Crystal  Space group  lab value  Theory  Computed band gap [eV]
BaBi2O6  P-31m  optical gap = 2.6 eV (diffuse reflectance)  DFT-HSE06  2.85